first transition state in the aqueous cleavage of the Si-H bond of Si(SiH3)3-H (a cluster model of silicon) by HF2⁻, 1 further explicit water, etchant at 1 mol/L, associative path; at this point: Si-F forms
functional: ωB97M-V/SMD//B3LYP-D4
Si-H Wiberg bond order (bond to the leaving group): 0.92
intrinsic atomic orbital charge on the central Si: 0.28 e
intrinsic atomic orbital charge on the leaving H: -0.14 e
Si-F Wiberg bond order (forming bond): 0.20